amorphous In-Ga-Zn oxide (In:Ga:Zn = 1:2:1), O atom (neighbours Ga at 1.82 Å (which has 4 O), Ga at 1.96 Å (6 O), Zn at 1.97 Å (5 O)), defect-free, quenched sample 3 | HSE06 ΔSCF on r2SCAN geometries (remark: not checked against measurements; a learned potential made the glass) | ΔEB(O 1s) with respect to the pristine-film O average -0.08 eV
gas-phase dissociation c-C4F7⁺ → C4F6⁺ (SMILES FC1(F)[C]C(F)(F)C1(F)F) (rearranged) + F, parent molecule: heptafluorocyclobutyl radical | ωB97M-V//ωB97X-D3(BJ) (remark: not checked against measurements) | dissociation energy at 0 K 2.10 eV
loss of OH from AlH(OH) to give AlH in the gas phase | PBE0-D3(BJ)//ωB97X-D3(BJ) (remark: not checked against measurements) | D_0 4.03 eV
amorphous SiO2 with 4.1 OH per nm², reaction [C4H10O3P]* + Mo(cht)(CO)3 → [C4H10O3P]Mo(cht)(CO)2* + CO (Mo(cht)(CO)3 = tricarbonyl(cycloheptatriene)molybdenum) at a full inhibitor layer of butylphosphonic acid (bound by BuPO3H2 + OH* → PC4H10O3* + H2O; 3.4 per nm²), 1.45 nm² cell | HSE06-D3(BJ)//r2SCAN+rVV10 (remark: not checked against measurements; one patch of a glass that a learned potential made; the separated products may be too high; the slab has a lower form) | ΔE, separated reactants → separated products 1.36 eV
substrate-free HfO₂ film 5 cation layers thick, cut parallel to the (111) plane of the non-polar Pbcn crystal, indexed in a 4.9 × 5.7 × 5.2 Å basis, double-sided H₂O adsorption, 4 per side per 48 Å² cell | r2SCAN+rVV10 (remark: not checked against measurements; some molecules are loosely bound and turn easily; sensitive to the arrangement of H) | mean d(M–O_2c) on the lower-E_vac face 2.00 Å | average net charge from Bader partitioning for oxygen bonded to 2 cations at the surface with the lower vacuum energy level -1.29 e | mean d(M–O_3c) on the lower-E_vac face 2.10 Å | average net charge from Bader partitioning for oxygen bonded to 3 cations at the surface with the lower vacuum energy level -1.34 e | average bond length of OH bonded to 1 cation on the surface with the lower vacuum level 2.05 Å | average Bader charge of OH bonded to 1 cation on the surface with the lower vacuum level -0.68 e
gaseous GaHF2⁺, doublet, rearranged, cation of: difluorohydridogallium | ωB97X-D3(BJ) | Hirshfeld partial charge on gallium 0.94 e | Hirshfeld partial charge on hydrogen 0.32 e | least positive Hirshfeld partial charge among the fluorine atoms -0.21 e | maximum Hirshfeld atomic charge q_max(F) -0.04 e | Hirshfeld spin population on the Ga atom 0.82 | Hirshfeld spin population on the H atom 0.01
a-In–Ga–Zn–O with cation ratio In:Ga:Zn = 2:1:2, O atom (bonded to 3 In and 1 Zn; 3.04 Å from the defect) at an O vacancy holding one H (charge +1; as H on metal; the missing O was bonded to 2 Ga and 1 Zn; nearest metals Ga at 1.8 Å, Zn at 2.1 Å, Ga at 2.3 Å, Zn at 2.9 Å and In at 3.2 Å) | r²SCAN (remark: such values missed their lab check; a learned potential made the glass) | NQCC C_Q for ¹⁷O 3.36 MHz | quadrupolar asymmetry parameter ηQ 0.13
P42/nmc tetragonal ZrO₂, Gd on 6.25% of cation sites, compensating O vacancies on 1.56% of O sites, coherent with the (001) plane of the polar phase at +1% biaxial strain, in its own most stable orientation, one SQS supercell (Zr₃₀Gd₂O₆₃) | r2SCAN+rVV10 (remark: this method missed its lab check; functionals disagree widely) | average clamped static dielectric constant 63.3 | static permittivity normal to the film at fixed strain, with its fourfold axis in the film's plane 77.9 | lowest principal static dielectric constant at constant strain 20.1 | intermediate principal low-frequency dielectric constant at constant strain, ionic plus electronic 63.9 | highest principal static relative permittivity at constant strain 105.8
amorphous In-Ga-Zn oxide (In:Ga:Zn = 3:1:1), Zn atom (with a share of the trapped electrons; neighbours O at 1.97, 1.98 and 2.12 Å; nearest metal Ga at 2.33 Å; 3.91 Å from the defect) at interstitial H (charge -1; as a hydroxyl; nearest metals In at 2.6 Å, In at 2.6 Å, In at 3.2 Å, Ga at 3.3 Å and Zn at 3.7 Å) | HSE06 on r2SCAN geometries (remark: such values missed their lab check; a learned potential made the glass; metals trap two of the electrons, and in HSE06 such forms are almost never as stable as charge +1; the sign means little, as η is near 1) | ⁶⁷Zn C_Q 23.7 MHz | quadrupolar asymmetry parameter ηQ 0.92
amorphous-phase In₂O₃, In atom (bonded to 6 O; 2.78 Å from the defect) at interstitial H (charge -1; as a hydroxyl; nearest metals In at 2.7 Å, In at 2.7 Å, In at 2.8 Å, In at 3.0 Å and In at 3.1 Å) | r²SCAN (remark: not checked against measurements; a learned potential made the glass; it may ionize in a larger cell; metals trap two of the electrons, and in HSE06 such forms are almost never as stable as charge +1; without the cell's charged background, about 0.2 eV higher per unit of positive charge; with the core hole its sign may differ) | initial-state contribution to the In 1s binding energy shift from the average over In atoms in the defect-free film 0.32 eV | initial-state ΔBE(In 1s) vs. the same atom without the defect 0.36 eV
ZrO2 in Pca21, interstitial Al, with the pure elements as reservoirs | r2SCAN with HSE06 band edges (remark: a lower state may be missing; not checked against measurements) | defect formation energy at mid-gap -0.72 eV | stable charge state q at midgap EF 3 e
CHNH* → CH* + NH* on Al/Rh-terminated RhAl(110) | optB88-vdW//rev-vdW-DF2 (remark: the same calculation in rev-vdW-DF2 missed its lab check) | forward activation barrier from the adsorbed reactant 1.34 eV